Simulation summary

Calculations on trigonal VTa₃N₂ [P3m1, No. 156] with DFT-HSE06 yield a density of electronic states g(E) within roughly 0.2 eV on either side of the Fermi level of 0.364 states/eV per atom.
With PBEsol+SOC, we obtain for tetragonal Ga₂Ir₂Gd [I4/mmm, No. 139] (+1% uniaxial strain along [001]) a density of electronic states g(E) within roughly 0.2 eV on either side of the Fermi level of 0.580 states/eV per atom, a largest local magnetic moment (spin contribution) of 6.761 Bohr magnetons and a maximum magnitude of the site-projected orbital moment of 0.041 Bohr magnetons.
Calculations on orthorhombic VHf₂N₃ [Immm, No. 71] with DFT-PBEsol yield a density of electronic states g(E) within roughly 0.2 eV on either side of the Fermi level of 0.462 states/eV per atom, a spin polarization near the Fermi level of 19.61 %, a Voigt–Reuss–Hill shear modulus of 153.2 GPa, a Hill Young's modulus E_H of 385.4 GPa, a largest local magnetic moment (spin contribution) of 1.013 Bohr magnetons and a Poisson's ratio (Voigt–Reuss–Hill average) of 0.258.
Calculations on cubic MoTiNb₂ [F4̄3m, No. 216] (on the lattice of Nb2WMo) with DFT (LDA) yield a density of electronic states g(E) within roughly 0.2 eV on either side of the Fermi level of 1.414 states/eV per atom and an average v_F of 4.644 10⁵ m/s.
Calculations on La2Rh4CoNiB2 [I4/mmm] with DFT-r2SCAN yield a density of electronic states g(E) within roughly 0.2 eV on either side of the Fermi level of 0.298 states/eV per atom, a spin polarization near the Fermi level of -70.98 % and a largest local magnetic moment (spin contribution) of 1.096 Bohr magnetons.
With DFT-HSE06, we obtain for tetragonal Ag₂PdZr [I4/mmm, No. 139] a density of electronic states g(E) within roughly 0.2 eV on either side of the Fermi level of 0.457 states/eV per atom and an average v_F of 4.455 10⁵ m/s.
With DFT-r2SCAN, we obtain for AgCu5 [P4/mmm] (at 10 GPa) a density of electronic states g(E) within roughly 0.2 eV on either side of the Fermi level of 0.277 states/eV per atom.
With vdW-DF2, we obtain for rhombohedral GaMo₂C [R3m, No. 160] a density of electronic states g(E) within roughly 0.2 eV on either side of the Fermi level of 0.643 states/eV per atom and an average v_F of 3.864 10⁵ m/s.
With DFT-HSE06, we obtain for cubic Al₄ZrY [F4̄3m, No. 216] a density of electronic states g(E) within roughly 0.2 eV on either side of the Fermi level of 0.273 states/eV per atom.
Calculations on hexagonal Ag₃Zn₂Sr [P6/mmm, No. 191] with DFT-PBEsol yield a density of electronic states g(E) within roughly 0.2 eV on either side of the Fermi level of 0.294 states/eV per atom, a Drude plasma energy ħω_p averaged over directions of 6.317 eV, a ħω_p,ab of 5.365 eV, a c-axis Drude plasma frequency of 7.884 eV, a direction-averaged resistivity scaling figure of merit (ρ_0λ) of 12.46 10⁻¹⁶ Ω m² and a ρλ perpendicular to the c-axis of 15.85 10⁻¹⁶ Ω m².
With optPBE-vdW, we obtain for rock-salt GaTe [Fm-3m] (+1.5% biaxial strain in the (001) plane) a density of electronic states g(E) within roughly 0.2 eV on either side of the Fermi level of 0.480 states/eV per atom, an average v_F of 9.547 10⁵ m/s, a strain energy of 2.423 meV/atom and a mean in-plane stress σ_∥ (positive = tensile) of 1.044 GPa.
With SCAN+rVV10, we obtain for tetragonal dilithium peroxide (LiO) [P4₂/mmc, No. 131] a density of electronic states g(E) within roughly 0.2 eV on either side of the Fermi level of 0.100 states/eV per atom.
Calculations on hexagonal AlCuTa [P6̄2m, No. 189] (on the lattice of TaIrAl) with DFT-PBEsol yield a density of electronic states g(E) within roughly 0.2 eV on either side of the Fermi level of 0.753 states/eV per atom.
With DFT-HSE06, we obtain for tetragonal PdTi [P4/nmm, No. 129] (on the lattice of TiAg) a density of electronic states g(E) within roughly 0.2 eV on either side of the Fermi level of 0.501 states/eV per atom and an average v_F of 4.643 10⁵ m/s.
With LAK, we obtain for AlB2-type zirconium boride (-0.8% uniaxial strain along [1-100]) a density of electronic states g(E) within roughly 0.2 eV on either side of the Fermi level of 0.097 states/eV per atom, a strain energy of 1.198 meV/atom and a uniaxial stress (tension positive) of -4.501 GPa.
With DFT-HSE06, we obtain for HfTiNS [P-3m1] a density of electronic states g(E) within roughly 0.2 eV on either side of the Fermi level of 0.333 states/eV per atom.
Calculations on monoclinic VNb₅ [C2/m, No. 12] with DFT-HSE06 yield a density of electronic states g(E) within roughly 0.2 eV on either side of the Fermi level of 1.111 states/eV per atom.
With mBEEF, we obtain for hexagonal pentacopper silicide (Cu₅Si) [P6̄2m, No. 189] (-3% uniaxial strain along [11-20], other dimensions held) a density of electronic states g(E) within roughly 0.2 eV on either side of the Fermi level of 0.279 states/eV per atom, a strain energy of 8.532 meV/atom and a uniaxial stress (tension positive) of -7.044 GPa.
With DFT (LDA), we obtain for tetragonal AgPt₃ [P4/mmm, No. 123] a density of electronic states g(E) within roughly 0.2 eV on either side of the Fermi level of 1.459 states/eV per atom and an average v_F of 2.997 10⁵ m/s.
Calculations on tetragonal NiCaGeSi₂ [I4mm, No. 107] with vdW-DF3-opt2 yield a density of electronic states g(E) within roughly 0.2 eV on either side of the Fermi level of 0.283 states/eV per atom.
With DFT-r2SCAN, we obtain for MoRu [Pm-3m] a density of electronic states g(E) within roughly 0.2 eV on either side of the Fermi level of 1.174 states/eV per atom, an average v_F of 4.905 10⁵ m/s, a spin polarization near the Fermi level of 28.64 % and a largest local magnetic moment (spin contribution) of 0.675 Bohr magnetons.
Calculations on TaNb3AsBi3 [Pmm2] (+2.4% uniaxial strain along [010], other dimensions held) with HISS yield a density of electronic states g(E) within roughly 0.2 eV on either side of the Fermi level of 0.201 states/eV per atom, a strain energy of 8.140 meV/atom and a uniaxial stress (tension positive) of 5.076 GPa.
With HISS, we obtain for tetragonal GaAg₂CaS₄ [I4̄2m, No. 121] a density of electronic states g(E) within roughly 0.2 eV on either side of the Fermi level of 0.240 states/eV per atom.
With optB88-vdW, we obtain for ScZrTi2P2 [I4mm] a density of electronic states g(E) within roughly 0.2 eV on either side of the Fermi level of 0.740 states/eV per atom.
With HISS+SOC, we obtain for trigonal NbTaSi₃C₅ [P3m1, No. 156] (remark: doubtful: the average over energy may be far from the value at the Fermi level itself, and can even change the other way) a density of electronic states g(E) within roughly 0.2 eV on either side of the Fermi level of 0.234 states/eV per atom.
With optB86b-vdW, we obtain for orthorhombic Al₄NAs₃ [Amm2, No. 38] (+1.5% biaxial strain in the (001) plane) (remark: doubtful: the average over energy may be far from the value at the Fermi level itself, and can even change the other way) a density of electronic states g(E) within roughly 0.2 eV on either side of the Fermi level of 0.111 states/eV per atom.
With DFT-HSE06, we obtain for Ta2FeCoPt4 [Cmmm] (on the lattice of Ta2FeCoNi4) (remark: doubtful: it relaxed to a cell whose proportions differ from the given one's by over 8%) a density of electronic states g(E) within roughly 0.2 eV on either side of the Fermi level of 0.209 states/eV per atom, a spin polarization near the Fermi level of -10.38 % and a largest local magnetic moment (spin contribution) of 2.595 Bohr magnetons.
With LDA (VWN), we obtain for trigonal In₃P₂ [P3̄m1, No. 164] (remark: doubtful) a density of electronic states g(E) within roughly 0.2 eV on either side of the Fermi level of 0.349 states/eV per atom.
Calculations on MgFePt2 [P4/mmm] with DFT-PBEsol yield a density of electronic states g(E) within roughly 0.2 eV on either side of the Fermi level of 0.515 states/eV per atom, an average v_F of 5.142 10⁵ m/s, a spin polarization near the Fermi level of -43.26 % and a largest local magnetic moment (spin contribution) of 2.981 Bohr magnetons.
Calculations on L12 Rh₃Ta [Pm3̄m, No. 221] with DFT-r2SCAN yield a density of electronic states g(E) within roughly 0.2 eV on either side of the Fermi level of 0.487 states/eV per atom and an average v_F of 5.593 10⁵ m/s.
Calculations on trigonal Pt₂TiSe₄Te₂ [P3̄m1, No. 164] with DFT (LDA) yield a density of electronic states g(E) within roughly 0.2 eV on either side of the Fermi level of 0.499 states/eV per atom and a largest local magnetic moment (spin contribution) of 0.001 Bohr magnetons.
Calculations on tetragonal Ni₂RuMgC [P4/mmm, No. 123] with AM05 yield a density of electronic states g(E) within roughly 0.2 eV on either side of the Fermi level of 0.291 states/eV per atom.